| compound | symmetry | method | average volume per atom [Å^3/atom] |
|---|---|---|---|
| AlZn2CuSe4 | I-42m, tetragonal | HSE06 | 22.6 |